Within PET-OMat-S (machine-learned potential), CSi7 [P-4m2] is found to have a K_0 of 101 GPa.